{"formula": "Ru(CO)3 adsorbed on Ru(10-11)", "xc": "rev-vdW-DF2", "remark": "a ligand is bound by another atom than usual", "Bader net charge Q_ads [e]": -1.18, "ΔΦ (after minus before adsorption) at one adsorbate per 0.93 nm² [eV]": 0.38, "ω_max of the adsorbate (harmonic) [cm^-1]": 1974}